Calculated properties

Q: What does r2SCAN and r2SCAN+rVV10 give for CsNdHgSe$_{3}$ [Cmcm]?
A: The electronic dielectric constant is 5.70, the ionic permittivity is 7.27, the refr. index is 2.39, the birefringence δ is 0.429, the below-gap reflectance is 0.168 and the electronic contribution to the polarizability is 28.1 Å³ per formula unit.